Calculated properties

HSE06 hybrid DFT gives a substitutional Au impurity at the B site (Au_B) in h-BN (space group P63/mmc, no. 194) a maximum stable charge state, q_max of 1 e and a minimum stable charge state of -2 e.